DFT results

InAuSb (F-43m, cubic) / LDA / lowest q = 0 optical phonon frequency ν_opt (minus sign if imaginary): 100.4 cm^-1